Calculated properties

NaGdHg30Se8S24 [Cm]
functional: r2SCAN+rVV10
remark: the magnetic order is undecided
largest atomic moment: 6.96 μB
magnetisation: 0.05 T
lead of parallel spins over the best other order: 0.0 meV per magnetic atom

Mo2O5 [Pmmn]
functional: r2SCAN+U
largest atomic moment: 0.40 μB
magnetisation: 0.00 T
lead of parallel spins over the best other order: -119 meV per magnetic atom

antiperovskite Co3ZnN
functional: r2SCAN
largest atomic moment: 1.18 μB
magnetisation: 0.81 T
size of the spin polarisation at Fermi level: 35 %
lead of parallel spins over the best other order: 41.7 meV per magnetic atom

Cs4VMo3(SO4)8 [P-3]
functional: r2SCAN+U
remark: the magnetic order is undecided
largest atomic moment: 1.80 μB
magnetisation: 0.17 T
lead of parallel spins over the best other order: 0.0 meV per magnetic atom

Ni5Cu10C2 [P-3m1]
functional: r2SCAN
remark: the magnetic order is undecided
largest atomic moment: 0.81 μB
magnetisation: 0.06 T
size of the spin polarisation at Fermi level: 11 %
lead of parallel spins over the best other order: 0.0 meV per magnetic atom

FeAsO3 [C2/m]
functional: r2SCANh
largest atomic moment: 3.80 μB
magnetisation: 0.00 T
lead of parallel spins over the best other order: -25 meV per magnetic atom

V9CoAl2 [P-3c1]
functional: r2SCAN
remark: the magnetic order is undecided
largest atomic moment: 0.59 μB
magnetisation: 0.05 T
size of the spin polarisation at Fermi level: 10 %
lead of parallel spins over the best other order: 3 meV per magnetic atom

V9S [Cmcm]
functional: r2SCAN
largest atomic moment: 0.87 μB
magnetisation: 0.00 T
size of the spin polarisation at Fermi level: 0.00 %
lead of parallel spins over the best other order: -6 meV per magnetic atom

Ca24Mg7PdO32 [C2/m]
functional: PBE0
largest atomic moment: 1.32 μB
magnetisation: 0.03 T

RuW5N6 [I4/mmm]
functional: r2SCAN
largest atomic moment: 0.09 μB
magnetisation: 0.01 T
size of the spin polarisation at Fermi level: 1 %

V5MnBeSi [Pmm2]
functional: r2SCAN
largest atomic moment: 2.15 μB
magnetisation: 0.00 T
size of the spin polarisation at Fermi level: 0.00 %

CrTiN2 [R-3m]
functional: r2SCAN
largest atomic moment: 2.23 μB
magnetisation: 0.65 T
size of the spin polarisation at Fermi level: 81 %
lead of parallel spins over the best other order: 133 meV per magnetic atom

TaNiAl [Imma]
functional: r2SCAN
remark: the magnetic order is undecided
largest atomic moment: 0.15 μB
magnetisation: 0.09 T
size of the spin polarisation at Fermi level: 11 %
lead of parallel spins over the best other order: 2 meV per magnetic atom

Fe15Al32 [P4/mmm]
functional: r2SCAN
remark: the magnetic order is undecided
largest atomic moment: 1.08 μB
magnetisation: 0.03 T
size of the spin polarisation at Fermi level: 35 %

Ta8Mo4AsSe23 [P1]
functional: r2SCAN+rVV10
largest atomic moment: 0.08 μB
magnetisation: 0.00 T
size of the spin polarisation at Fermi level: 0.00 %
lead of parallel spins over the best other order: -17 meV per magnetic atom

Ni3Ge3V2O12 [I212121]
functional: r2SCAN+U
remark: the magnetic order is undecided
largest atomic moment: 1.69 μB
magnetisation: 0.11 T
lead of parallel spins over the best other order: -14 meV per magnetic atom